{"formula": "[TiCl(OH)₃(H₂O)₂]⁰(aq)", "case": "octahedral coordination, spin singlet", "xc": "B3LYP-D4/C-PCM with 12 explicit outer waters", "d_avg(Ti–Cl) [Å]": 2.626, "mean Ti–OH bond distance [Å]": 1.816, "mean Ti–O(H2O) bond length [Å]": 2.310, "number of hydrogen bonds donated to outer-sphere water molecules": 6, "number of hydrogen bonds accepted from outer-sphere water molecules": 4}